Computed values

crystal	case	functional	remark	lowest-formation-energy charge state with the Fermi level at the valence band edge of 4H-SiC [e]	stable charge state for E_F at the 4H-SiC conduction band minimum [e]
near-interface C dangling bond (three C–Si back bonds) in polar-face 4H-SiC/SiO2 after O addition	1.0 Å deep in 4H-SiC, interface 2, C-face (000-1) 4H-SiC/SiO2	HISS	one site in one model; shallow levels aren't counted; a lower structure may be missing; the passivant also bonds to other atoms	1	-1